Calculated properties

| Compound | Symmetry | Case | Theory | Remark | Calculated VBM–CBM gap [eV] |
|---|---|---|---|---|---|
| Ba₂HfSnS₆ | Pmn2₁, orthorhombic | - | LAK | - | 2.0 |
| SrCaIrAuIn₄ | P1, triclinic | (001) biaxial strain, ε = +2% | DFT-HSE06 | - | 0.0 |
| Zn4SSe3 | Amm2 | - | DFT-PBEsol | - | 1.3 |
| Ti₃Si₅Ge | C2, monoclinic | [100] axis strained by -2.25%, remaining dimensions unchanged | DFT-HSE06 | - | 0.0 |
| Ag₄SnSiS₆ | Cm, monoclinic | shear strain of +3% between the [100] and [010] directions | DFT-HSE06 | - | 1.0 |
| AgCNTe | Pnnm, orthorhombic | - | DFT (LDA) | - | 1.6 |
| LuOF | R-3m, rhombohedral | using the DyOF cell parameters | r2SCAN-L | - | 5.1 |
| HfPt2S2Se4 | P-3m1 | on the lattice of TiPt2S2Se4 | N12-SX | - | 0.3 |
| CdGa₄Sb₄Se | R3m, rhombohedral | - | DFT-HSE06 | - | 0.8 |
| LaIrGe₂ | Cmcm, orthorhombic | - | DFT-r2SCAN | - | 0.0 |
| Hf₂InTe₄ | P2/m, monoclinic | - | DFT-HSE06 | - | 0.0 |
| ScRh₂Ga₄ | R-3m, rhombohedral | - | HSE12s | - | 0.0 |
| Ba₄YSbO₈ | Cmmm, orthorhombic | - | DFT-HSE06 | - | 4.7 |
| C15H10O2 | P-1 | at 1.5 GPa | MGGAC | - | 2.0 |
| GdO₂ | C2/m, monoclinic | - | DFT-HSE06 | - | 5.2 |
| TiNi₂Au | P4/mmm, tetragonal | - | DFT-r2SCAN | - | 0.0 |
| YCoZn₄ | F-43m, cubic | under an applied pressure of 10 GPa | DFT-HSE06 | doubtful: the gap is so narrow that the bands may be crossed or inverted | 0.1 |
| Mo₂CrPtN | P4/mmm, tetragonal | - | DFT-PBEsol | - | 0.0 |
| PH₄Br | P4/nmm, tetragonal | - | HSE06+D3 | - | 5.3 |
| Ga₃AlP₂SbAs | P1, triclinic | under an applied pressure of 1 GPa | ωB97X | - | 5.3 |
| CsUZrTe₅ | Pmma, orthorhombic | - | PBEsol+SOC | - | 0.0 |
| Cu4Ga4SeSTe6 | Pm | - | BEEF-vdW | - | 0.0 |
| Sc4RuIr | I422 | at 4 GPa | DFT-HSE06 | - | 0.0 |
| Pb₂TiO₄ | I4/mmm, tetragonal | - | HLE16 | - | 1.5 |
| SrAu₃Al₂ | P6/mmm, hexagonal | - | DFT-HSE06 | - | 0.0 |
| TiMo4Ge3 | I4/mmm | - | DFT-HSE06 | - | 0.0 |
| Y₂S₂Te | I4/mmm, tetragonal | - | DFT-PBEsol | - | 0.6 |
| La₂VNiO₆ | R-3, rhombohedral | - | DFT-HSE06 | not the ground state | 2.8 |
| Cd₂Be₄Se₃Te₃ | P3m1, trigonal | (0001) biaxial strain, ε = +2.4% | DFT-r2SCAN | - | 1.1 |
| PtTaNbTe₆ | Cm, monoclinic | (001) biaxial strain, ε = +3% | DFT-HSE06 | - | 0.0 |
| Ca2UCdO6 | Fm-3m | - | DFT-HSE06 | - | 3.6 |
| Ta₃VMoC₅ | Cm, monoclinic | - | DFT-HSE06 | - | 0.0 |